{"formula": "a-Si3N4 with 4.3 NH2/nm² and 4.3 NH/nm²", "case": "reaction [C4H7O2]* + Hf(NMe2)4 → NMe2* + [C4H7O2]Hf(NMe2)3 (Hf(NMe2)4 = tetrakis(dimethylamido)hafnium) at a full inhibitor layer of butanoic acid (bound by nPrCOOH + NH2* → C4H7O2* + NH3; 4.3 per nm²), 1.16 nm² cell, gas at 10 Pa", "xc": "transition-state theory on rev-vdW-DF2//r²SCAN+rVV10", "remark": "not checked against measurements; from a constrained structure, not a true saddle; its edge-sharing tetrahedra may be unusually reactive; one patch of a glass that a learned potential made; the final products' energy is unknown; the slab has a lower form; with estimated vibrations", "log10 of net reaction events per site per second at 150 °C, disregarding competing reactions": -58.9, "log10 of net reaction events per site per second at 250 °C, disregarding competing reactions": -49.0, "log10 of net reaction events per site per second at 350 °C, disregarding competing reactions": -42.2}
{"formula": "alpha-quartz silica", "case": "C-Sn pair (C_Si–Sn_Si), charge +1, spin 1/2, about C1 symmetry, nucleus: Si with 4 O at 1.60 to 1.67 Å, 1.67 Å from the atom with the most spin", "xc": "DD-PBE0 on HSE06 geometries", "atomic spin population (Voronoi partitioning) [electrons]": -0.003}
{"formula": "non-polar orthorhombic (Pbcn) Hf0.75Zr0.25O2 with uncompensated vacancies on 1.56% of the O sites", "case": "stress-free, one quasi-random Hf24Zr8O63 cell", "xc": "r²SCAN+rVV10", "mean Hf charge state from Bader partitioning, positive for electron loss [e]": 2.74, "mean Zr charge state from Bader partitioning, positive for electron loss [e]": 2.55, "mean O charge state from Bader partitioning, positive for electron loss [e]": -1.37}
{"formula": "polar o-phase of HfO2 (Pca2₁)", "case": "(001) film at +3% biaxial strain", "xc": "r²SCAN+rVV10", "effective number of nearest neighbors of Hf": 6.5, "average bond length of Hf [Å]": 2.146, "effective number of nearest neighbors of O": 3.3, "average bond length of O [Å]": 2.147}
{"formula": "Al(CH2CHCH2)Cl2 adsorbed on Al/Ir-terminated IrAl(110)", "xc": "rev-vdW-DF2", "longest Al-Cl bond length in the adsorbate [Å]": 2.33}
{"formula": "HBr-covered rutile TiO2(110) (0.9 HBr/nm², initially bare)", "case": "1.15 nm² cell", "xc": "HSE06//r²SCAN+rVV10", "remark": "sensitive to the slab's thickness", "change in vacuum level on surface modification, aligned to the potential in the slab interior [eV]": 0.15}
{"formula": "isolated neutral Mg–Ag atom pair", "case": "lowest electronic state found, relative to the separate atoms", "xc": "scalar-relativistic LDA", "remark": "not checked against measurements", "interatomic potential energy U(r) at r = 1.8 Å [eV]": 1.776, "interatomic potential energy U(r) at r = 2 Å [eV]": -0.127, "interatomic potential energy U(r) at r = 2.2 Å [eV]": -0.948, "interatomic potential energy U(r) at r = 2.4 Å [eV]": -1.228}
{"formula": "Si(100)-(2×1):H with one H per dimer atom", "case": "reaction HfCpCl3 → Hf(C5H5)Cl2* + Cl* (opening one of the surface's Si-Si bonds; HfCpCl3 = trichloro(cyclopentadienyl)hafnium), 1.18 nm² cell", "xc": "rev-vdW-DF2//r²SCAN+rVV10", "remark": "not checked against measurements", "E(adsorbed products) − E(separated reactants) [eV]": 0.49}
{"formula": "B adatom on the Mo(110) surface with an initial B areal density of 23.2 nm⁻²", "case": "1.12 nm² cell", "xc": "rev-vdW-DF2", "shortest bond from adsorbate B to surface B [Å]": 1.74, "shortest adsorbate-to-substrate B–Mo bond distance [Å]": 2.31}
{"formula": "gaseous Mo(NtBu)⁺", "case": "quartet, cation of: (tert-butylimido)molybdenum", "xc": "ωB97X-D3(BJ)", "energy of zero-point vibrations [eV]": 3.451}
{"formula": "reaction BFI2(g) + e⁻ → BI2⁺(g) + F⁻(g) + e⁻", "xc": "CCSD(T)//ωB97X-D3(BJ)", "remark": "not checked against measurements", "thermochemical reaction threshold ΔE(0 K) [eV]": 10.30}
{"formula": "reaction Sc(N(CH3)2)2* → Sc(N(CH3)2)* + N(CH3)2* on Al/Sc-terminated Al3Sc(111)", "xc": "rev-vdW-DF2", "remark": "this method missed its lab check", "barrier height from the adsorbed reactant to the transition state [eV]": 1.03}